First-principles data

When scandium on the hafnium site (Sc_Hf) in tetragonal Hf1 Pt1 Sr1 in P4/nmm (1/8 substitution) is calculated with hybrid DFT (HSE06), the density of electronic states g(E) within roughly 0.4 eV on either side of the Fermi level is 0.756 states/eV per atom.
We ran DFT-PBEsol on a neutral aluminum monovacancy (V_Al) in monoclinic Al1 As2 Ga1 in Cm (40-atom supercell) and found that its density of electronic states g(E) within roughly 0.4 eV on either side of the Fermi level is 0.425 states/eV per atom.
We ran DFT (r2SCAN) on orthorhombic Al3 La2 Pd4 Zn1 in C222 and found that its density of electronic states g(E) within roughly 0.4 eV on either side of the Fermi level is 0.649 states/eV per atom.
When Ru3PtCu2Al2 in Fmmm is calculated with BEEF-vdW, the density of electronic states g(E) within roughly 0.4 eV on either side of the Fermi level is 0.913 states/eV per atom.
We ran hybrid DFT (HSE06) on a neutral Mg-on-Co antisite in MgZrCo in Cmcm (36-atom cell) and found that its density of electronic states g(E) within roughly 0.4 eV on either side of the Fermi level is 0.477 states/eV per atom.
When a neutral zirconium monovacancy (V_Zr) (4-fold site) in monoclinic Cu1 N2 Zr4 in P2_1/m (28-atom supercell) is calculated with DFT (r2SCAN), the density of electronic states g(E) within roughly 0.4 eV on either side of the Fermi level is 0.525 states/eV per atom.
We ran rev-vdW-DF2 on WAlO4 in Cmmm (remark: doubtful: the average over energy may be far from the value at the Fermi level itself, and can even change the other way) and found that its density of electronic states g(E) within roughly 0.4 eV on either side of the Fermi level is 0.192 states/eV per atom.
We ran r²SCAN+D3(BJ) on iodine on the tellurium site (I_Te) in trigonal Hf1 Se3 Te1 Ti1 in P3m1 (1/4 substitution) and found that its density of electronic states g(E) within roughly 0.4 eV on either side of the Fermi level is 0.428 states/eV per atom.
When hafnium on the niobium site (Hf_Nb) in tetragonal Mo5 Nb2 Ta1 in I4/mmm (1/8 substitution) is calculated with DFT (LDA), the density of electronic states g(E) within roughly 0.4 eV on either side of the Fermi level is 0.619 states/eV per atom.
When monoclinic As8 V1 W1 in C2 is calculated with r²SCAN+SOC, the density of electronic states g(E) within roughly 0.4 eV on either side of the Fermi level is 0.319 states/eV per atom.
We ran hybrid DFT (HSE06) on trigonal Al1 Co1 Hf1 in P31m and found that its density of electronic states g(E) within roughly 0.4 eV on either side of the Fermi level is 0.501 states/eV per atom.
When tetragonal C1 Ga1 Zr4 in P4/mcc is calculated with DFT (LDA), the density of electronic states g(E) within roughly 0.4 eV on either side of the Fermi level is 0.886 states/eV per atom.
When tetragonal Rh4 Sb3 Sr2 Y1 in P-4m2 is calculated with DFT-PBEsol (remark: doubtful: the average over energy may be far from the value at the Fermi level itself, and can even change the other way), the density of electronic states g(E) within roughly 0.4 eV on either side of the Fermi level is 0.645 states/eV per atom.
When orthorhombic C3 Hf5 N3 Zr1 in Amm2 is calculated with DFT (r2SCAN), the density of electronic states g(E) within roughly 0.4 eV on either side of the Fermi level is 0.209 states/eV per atom.
When a neutral niobium monovacancy (V_Nb) (site 1 of 5) in tetragonal Nb14 Sb1 Ta1 in P4/mmm (32-atom supercell) is calculated with DFT (r2SCAN), the density of electronic states g(E) within roughly 0.4 eV on either side of the Fermi level is 1.062 states/eV per atom.
When a neutral lanthanum monovacancy (V_La) (next to 3 Al and 4 Si) in orthorhombic Al1 La2 Si1 in Amm2 (48-atom supercell) is calculated with hybrid DFT (HSE06), the density of electronic states g(E) within roughly 0.4 eV on either side of the Fermi level is 0.622 states/eV per atom.
When sulfur on the tellurium site (S_Te) (site 1 of 2) in mitrofanovite Pt3Te4 (1/16 substitution) is calculated with optB88-vdW, the density of electronic states g(E) within roughly 0.4 eV on either side of the Fermi level is 0.343 states/eV per atom.
We ran hybrid DFT (HSE06) on cadmium on the silver site (Cd_Ag) in tetragonal Ag2 Pd9 Sc1 in P4/mmm (1/8 substitution) and found that its density of electronic states g(E) within roughly 0.4 eV on either side of the Fermi level is 0.605 states/eV per atom.
When gallium on the gold site (Ga_Au) in tetragonal Au4 Cu4 Ge1 in I4/mmm (1/12 substitution) is calculated with DFT-PBEsol, the density of electronic states g(E) within roughly 0.4 eV on either side of the Fermi level is 0.323 states/eV per atom.
We ran mBEEF on a neutral copper monovacancy (V_Cu) in cubic Al1 Cu1 Pt1 Zr1 in F-43m (32-atom supercell) and found that its density of electronic states g(E) within roughly 0.4 eV on either side of the Fermi level is 0.417 states/eV per atom.
When a neutral Ge-on-Sn antisite (site 5 of 5) in Sn5Ge9 in Cm (42-atom cell) is calculated with hybrid DFT (HSE06), the density of electronic states g(E) within roughly 0.4 eV on either side of the Fermi level is 0.039 states/eV per atom.
When tetragonal C1 Co1 Y1 in P4_2/mmc is calculated with DFT (r2SCAN), the density of electronic states g(E) within roughly 0.4 eV on either side of the Fermi level is 0.462 states/eV per atom, the spin polarisation near the Fermi level is -20.40 % and the max. atomic spin moment m_s is 1.239 μ_B.
When tungsten on the tantalum site (W_Ta) in monoclinic Mg1 N4 Sc2 Ta1 in P2/m (1/4 substitution) is calculated with DFT-PBEsol, the density of electronic states g(E) within roughly 0.4 eV on either side of the Fermi level is 0.174 states/eV per atom.
When rhombohedral Ag2 Al2 Co1 in R3m is calculated with DFT (LDA), the density of electronic states g(E) within roughly 0.4 eV on either side of the Fermi level is 0.677 states/eV per atom, the spin polarisation near the Fermi level is -36.12 % and the max. atomic spin moment m_s is 1.028 μ_B.
We ran DFT (r2SCAN) on a neutral carbon monovacancy (v_C) (site 1 of 2) in triclinic C4 Ga1 V8 in P-1 (26-atom supercell) and found that its density of electronic states g(E) within roughly 0.4 eV on either side of the Fermi level is 0.713 states/eV per atom.
We ran DFT (r2SCAN) on cubic Ag3 P1 Se4 in P-43m and found that its density of electronic states g(E) within roughly 0.4 eV on either side of the Fermi level is 0.174 states/eV per atom.
When neutral interstitial hydrogen (H_i) in orthorhombic Ca1 Zn1 in Cmcm (24-atom supercell) is calculated with DFT (r2SCAN), the density of electronic states g(E) within roughly 0.4 eV on either side of the Fermi level is 0.677 states/eV per atom.
We ran DFT (r2SCAN) on 6R-tantalum(IV) sulfide and found that its density of electronic states g(E) within roughly 0.4 eV on either side of the Fermi level is 0.504 states/eV per atom.
When chlorine on the sulfur site (Cl_S) (next to 2 Ta and 1 V) in orthorhombic Mo1 S8 Ta2 V1 in Pmm2 (12.5% Cl-doped) is calculated with r²SCAN+D3(BJ), the density of electronic states g(E) within roughly 0.4 eV on either side of the Fermi level is 0.370 states/eV per atom, the spin polarisation near the Fermi level is -9.00 %, the total spin magnetic moment of the cell is 0.927 μ_B and the max. atomic spin moment m_s is 0.876 μ_B.
We ran DFT (r2SCAN) on iron on the copper site (Fe_Cu) (site 1 of 3) in orthorhombic Au1 Cu4 La2 Sn3 in C222 (1/12 substitution) and found that its density of electronic states g(E) within roughly 0.4 eV on either side of the Fermi level is 0.463 states/eV per atom, its spin polarisation near the Fermi level is -8.13 %, its total spin magnetic moment of the cell is 2.67 μ_B and its max. atomic spin moment m_s is 2.795 μ_B.
We ran OFR2 on orthorhombic Au14 Cu1 Ge1 in Amm2 and found that its density of electronic states g(E) within roughly 0.4 eV on either side of the Fermi level is 0.323 states/eV per atom.
When a neutral niobium monovacancy (V_Nb) (site 2 of 7) in monoclinic As2 Nb7 P6 Ta1 in Cm (32-atom supercell) is calculated with DFT (r2SCAN), the density of electronic states g(E) within roughly 0.4 eV on either side of the Fermi level is 0.420 states/eV per atom.